Calculated properties

MoO* on Si-precovered Mo(321), 16.2 Si nm⁻² (1.11 nm² cell) was studied in r2SCAN+rVV10//rev-vdW-DF2 (remark: the same calculation in rev-vdW-DF2 missed its lab check on clean surfaces), where its formation energy (against Mo(s), H2O(g) and H2(g)) equals -0.84 eV and its change in adsorption energy from the clean surface (positive if weaker) equals 0.74 eV. CCHC(C)O on Ru(10-15) was studied in rev-vdW-DF2 (remark: this method missed its lab check), where its formation energy (against CH4(g), H2O(g) and H2(g)) equals 3.80 eV.